Benchmark for beta-Li3BN2

Density: experiment: 1.74 g/cm³ (β, monoclinic, experimental density); 1.737 g/cm³ (β, monoclinic, calculated from X-ray cell) | calculated: r²SCAN 1.78 g/cm³; r2SCANh 1.79 g/cm³; HSE 1.78 g/cm³